Computed values

Li7USe6 (space group R3) was studied in DFT (r2SCAN), where its formation enthalpy equals -1.41 eV per atom.